Simulation summary

Q: What does r²SCAN+SOC give for LaInAl₃ [I4mm, No. 107]?
A: The N(E) within ~0.2 eV of E_F is 0.502 states/eV per atom.

Task: estimate the vdW-DF2 result for LaHf₃ [P6̄m2, No. 187].
Answer: N(E) within ~0.2 eV of E_F 1.141 states/eV per atom and mean magnitude of the group velocity on the Fermi surface 2.425 10⁵ m/s

Q: What does rVV10 give for SnSTe [C2/m, No. 12] ((100) biaxial strain, ε = +0.8%)?
A: The average volume per atom is 29.5 A^3/atom.

Q: What does DFT-PBEsol give for AuInSn [P6₃mc, No. 186]?
A: The N(E) within ~0.2 eV of E_F is 0.439 states/eV per atom, the ħω_p (directional average) is 7.013 eV, the Drude plasma frequency for light polarized in the basal plane is 7.369 eV, the ω_p ∥ c is 6.242 eV, the ρ_0λ averaged over transport directions is 10.38 10⁻¹⁶ Ω m² and the bulk resistivity × MFP, basal plane is 9.623 10⁻¹⁶ Ω m².

Q: What does DFT (LDA) give for ordered MgGe₀.₅Si₀.₅As₂ [I4̄, No. 82]?
A: The hole effective mass (harmonic mean over directions) is 0.198 m_e.

Task: estimate the DFT (r2SCAN) result for ordered MgInI₀.₅Br₁.₅Cl [Fmmm, No. 69].
Answer: hole effective mass (harmonic mean over directions) 0.537 m_e and highest Γ-point phonon frequency of the simulation cell 325.6 cm-1

Task: estimate the r²SCAN+SOC result for ordered PbSe₀.₅Te₀.₂₅S₀.₂₅ [Cm, No. 8] (remark: doubtful: it includes the strain energy of another functional's geometry).
Answer: mixing enthalpy with respect to C2/m Pb₂SeTe and C2/m Pb₂SeS 6.553 meV atom⁻¹

Task: estimate the DFT (r2SCAN) result for wurtzite-derived ZnSiN₂ (sheared by +5.4% between the [001] and [100] axes).
Answer: lowest zone-center optical phonon frequency (negative if imaginary) 144.2 cm-1, average high-frequency dielectric constant 4.810 and long-wavelength index of refraction (isotropic average) 2.193
In experiments on ZnSiN2 (Pna21), the refractive index is 2.205 (film, at 676.4 nm, along c, TE max guided mode, assumed to be n_z).

Task: estimate the SevenNet-l3i5+D3(BJ) (machine-learned potential) result for SOCl2 [P21/m].
Answer: enthalpy of formation -0.71 eV per atom

Q: What does hybrid DFT (HSE06) give for TiTaW4 [Cmmm]?
A: The enthalpy of formation is -0.07 eV per atom.

Q: What does DFT (r2SCAN) give for ScZrRuZn [F4̄3m, No. 216]?
A: The bulk resistivity at room temperature is 40.7 μΩ-cm.

Q: What does GAM give for W₃Ta [Pmm2, No. 25] (remark: doubtful)?
A: The N(E) within ~0.2 eV of E_F is 0.695 states/eV per atom.